Rb2Te in P63/mmc by r2SCAN -> cell volume per atom 43 Å³ per atom